Simulation summary

Within HSEsol, orthorhombic ordered Ba$_{0.5}$Ca$_{0.5}$BiO$_2$I (#38) is found to have a calculated band gap of 3.73 eV.

Within MS1, trigonal InAl$_5$AsSb$_5$ (#156) (under 6 GPa pressure) is found to have a calculated band gap of 1.04 eV.